DFT results

[GGA-PBEsol] InGaAl2P4 (space group Cm): ρ = 3.500 g/cm³, ⟨dNN⟩ = 2.376 Å, lattice constant a = 13.02 Å, b-axis lattice constant = 3.930 Å, c = 6.823 Å, ∠(a, c) of the conventional cell = 99.95 deg